Calculated properties

atomic Y incorporated interstitially in a-C:H ([H] = 36 at.%), E$_F$ halfway between the valence and conduction band edges; DD-PBE0 on r2SCAN geometries (remark: not checked against measurements; the glass is a bond-switching model; the cell was lower at charge 0, which isn't counted; an electronic state is unsure); most stable charge state: 1 e
CSi (space group No. 186), Si-site C at the C core of the basal 90° Shockley partial dislocation, 4H polytype, Burgers vector 1/3⟨1-100⟩, line along ⟨11-20⟩, glide plane (0001), core structure: glide set, with the single-period reconstruction, one defect per 12.3 Å of line; HSE06 on r2SCAN geometries (remark: not checked against measurements); equilibrium charge state q at the dislocation core for E$_F$ = E$_{VBM}$ + E$_g$/2: 0.00 e; lowest-formation-energy charge state in the bulk crystal, E$_F$ at midgap: 0.00 e; charge transition level ε(+2/0) at the dislocation core, relative to the bulk VBM: 0.56 eV
excess Sn atom in non-crystalline Ta$_3$N$_5$, E$_F$ halfway between the valence and conduction band edges; r²SCAN (remark: not checked against measurements; a learned potential made the glass); most stable charge state: 4 e
GaAs (space group F-43m), interstitial Zn at the As core of the Frank partial of vacancy type, Burgers vector 1/3⟨111⟩, line along ⟨110⟩, fault plane (111), lowest core structure found, one defect per 16.0 Å of line; HSE06 on r2SCAN geometries (remark: not checked against measurements); equilibrium charge state q at the dislocation core for E$_F$ = E$_{VBM}$ + E$_g$/2: 0.00 e; lowest-formation-energy charge state in the bulk crystal, E$_F$ at midgap: 2 e; charge transition level ε(+2/0) at the dislocation core, relative to the bulk VBM: 0.53 eV; charge transition level ε(0/-2) at the dislocation core, relative to the bulk VBM: 0.99 eV; charge transition level ε(+2/0) in the bulk, relative to the VBM: 0.78 eV